DFT results

K2CoPtF6 (P4/mmm) by r2SCAN → largest atomic spin magnetic moment 2.710 μ_B
In2AlNAs2 (P3m1) by PET-MAD-S 1.6 (machine-learned potential) → bulk modulus B_0 75 GPa
Ga2Al2N3As (P3m1, no. 156), ε_[11-20] = +1%, uniaxial by PBE+D4 → average volume per atom 13.3 Å3/atom
Ca2FeTaO6 (P4/mmm, no. 123) by SevenNet-0 (machine-learned potential) → average volume per atom 12.6 Å3/atom
Rb6NiGe2O8 (P-1, no. 2) by PBE+U → average volume per atom 21.0 Å3/atom
YNbCS (R3m, no. 160) by PET-OMat-S (machine-learned potential) → E_f -0.99 eV per atom
MoSe2, sheet, +2% biaxial strain in its plane by PBEsol → E_vac − E_CBM 4.09 eV
InSb3STe2Se3 (Cm, no. 8), fixed BiSb3STe2Se3 cell by PBE+D3(BJ) → mean distance to the closest neighbouring atom 2.701 Å, average In-site bond length (5 nearest neighbors) 2.823 Å